Relaxed structures from a DFT study of the reaction Ru(cod)(CO)3* → Ru(cod)(CO)2* + CO* on Ru(0001) precovered with 1.3 cod per nm²

They can include metastable forms and reference structures, such as a clean host or a free molecule. Learned potentials proposed many of the starting structures, and made any amorphous part.

A slab (C16H24Ru100), relaxed in rev-vdW-DF2 with the first 50 atoms held:
140
Lattice="13.5531 0 0 -6.7765 11.7373 0 0 0 25" pbc="T T F"
Ru 0 1.565 6
Ru 2.711 1.565 6
Ru 5.421 1.565 6
Ru 8.132 1.565 6
Ru 10.842 1.565 6
Ru -1.355 3.912 6
Ru 1.355 3.912 6
Ru 4.066 3.912 6
Ru 6.777 3.912 6
Ru 9.487 3.912 6
Ru -2.711 6.26 6
Ru 0 6.26 6
Ru 2.711 6.26 6
Ru 5.421 6.26 6
Ru 8.132 6.26 6
Ru -4.066 8.607 6
Ru -1.355 8.607 6
Ru 1.355 8.607 6
Ru 4.066 8.607 6
Ru 6.776 8.607 6
Ru -5.421 10.955 6
Ru -2.711 10.955 6
Ru 0 10.955 6
Ru 2.711 10.955 6
Ru 5.421 10.955 6
Ru 1.355 0.782 8.138
Ru 4.066 0.782 8.138
Ru 6.777 0.782 8.138
Ru 9.487 0.782 8.138
Ru 12.198 0.782 8.138
Ru 0 3.13 8.138
Ru 2.711 3.13 8.138
Ru 5.421 3.13 8.138
Ru 8.132 3.13 8.138
Ru 10.843 3.13 8.138
Ru -1.355 5.477 8.138
Ru 1.355 5.477 8.138
Ru 4.066 5.477 8.138
Ru 6.777 5.477 8.138
Ru 9.487 5.477 8.138
Ru -2.711 7.825 8.138
Ru 0 7.825 8.138
Ru 2.711 7.825 8.138
Ru 5.421 7.825 8.138
Ru 8.132 7.825 8.138
Ru -4.066 10.172 8.138
Ru -1.355 10.172 8.138
Ru 1.355 10.172 8.138
Ru 4.066 10.172 8.138
Ru 6.777 10.172 8.138
Ru -0.004 1.567 10.258
Ru 2.708 1.566 10.277
Ru 5.421 1.561 10.276
Ru 8.13 1.569 10.265
Ru 10.841 1.556 10.26
Ru -1.361 3.932 10.263
Ru 1.348 3.914 10.268
Ru 4.066 3.898 10.26
Ru 6.774 3.913 10.267
Ru 9.489 3.913 10.265
Ru -2.692 6.245 10.267
Ru -0.016 6.245 10.264
Ru 2.707 6.26 10.276
Ru 5.419 6.273 10.271
Ru 8.112 6.265 10.281
Ru -4.07 8.602 10.273
Ru -1.366 8.597 10.275
Ru 1.35 8.615 10.272
Ru 4.083 8.589 10.277
Ru 6.76 8.6 10.265
Ru 5.417 10.948 10.27
Ru -5.417 10.955 10.26
Ru -2.715 10.957 10.269
Ru -0.001 10.96 10.264
Ru 2.697 10.955 10.283
Ru 1.342 0.791 12.326
Ru 4.055 0.779 12.337
Ru 6.784 0.785 12.337
Ru 9.498 0.772 12.327
Ru 12.197 0.783 12.312
Ru 0.043 3.075 12.325
Ru 2.724 3.113 12.322
Ru 5.429 3.101 12.33
Ru 8.097 3.128 12.322
Ru 6.815 5.42 12.326
Ru -2.749 7.886 12.326
Ru -4.023 10.181 12.324
Ru -1.368 10.193 12.323
Ru 1.332 10.188 12.332
Ru 4.027 10.234 12.328
Ru 10.835 3.095 12.355
Ru 1.352 5.421 12.358
Ru 4.06 5.443 12.351
Ru 9.476 5.485 12.357
Ru 8.13 7.801 12.373
Ru -0.029 7.87 12.352
Ru 2.723 7.878 12.354
Ru 6.751 10.215 12.357
Ru -1.354 5.475 12.82
Ru 5.414 7.828 12.823
H 10.636 3.186 14.197
H 3.87 5.548 14.204
H 1.34 5.749 14.212
H 2.787 7.576 14.242
H 0.235 7.773 14.178
H 8.124 8.139 14.226
H 7.03 10.139 14.18
C -2.159 4.079 14.325
H 9.551 5.181 14.255
C 4.619 6.441 14.335
C -0.51 6.867 14.319
C 6.27 9.239 14.318
C -2.869 5.341 14.414
C 0.198 5.603 14.384
C 3.921 7.711 14.416
C 6.977 7.975 14.388
H -0.677 2.677 14.926
H 6.111 5.049 14.933
H -1.964 8.268 14.977
H 4.812 10.641 14.967
C -1.108 3.615 15.321
C 5.672 5.984 15.33
C -1.534 7.32 15.347
C 5.245 9.696 15.342
C 0.018 4.633 15.549
C -2.661 6.305 15.578
C 6.787 7.012 15.558
C 4.116 8.682 15.577
H 0.964 4.092 15.707
H 7.732 6.477 15.738
H 3.174 9.227 15.744
H -3.598 6.852 15.762
H -1.597 3.348 16.28
H 5.187 5.711 16.289
H -1.023 7.565 16.3
H 5.755 9.945 16.294
H -0.165 5.222 16.465
H -2.469 5.708 16.487
H 6.592 7.608 16.467
H 4.304 8.092 16.492
